First-principles data

IGZO (InGaZnO4) in P2/m, nearest-neighbor Mg_Zn–O_i pair, Ga and Zn ordered in rows, charge +1, spin 1/2, about Cs symmetry, nucleus: In with 6 O at 2.08 to 2.24 Å, 2.23 Å from the atom with the most spin, mean of 2 alike
functional: r²SCAN on HSE06 geometries
indium-115 quadrupole coupling constant eQV_zz/h: 186 MHz
spin density integrated over the atom's Voronoi cell: -0.002 electrons

bixbyite In2O3 in Ia-3, N on O's site next to Si on In's site, charge +3, spin 1/2, on the In site with 6 O at a mean 2.19 Å, about C1 symmetry, nucleus: In with 5 O at 2.12 to 2.15 Å, 3.0 Å from the atom with the most spin
functional: HSE06 hybrid DFT
indium-115 quadrupole coupling constant eQV_zz/h: 247 MHz
EFG asymmetry (V_xx − V_yy)/V_zz: 0.35
spin density integrated over the atom's Voronoi cell: 0.001 electrons
s contribution to the site's PAW-sphere spin magnetisation: -0.001 electrons
d-orbital spin population in the atom's PAW sphere: 0.001 electrons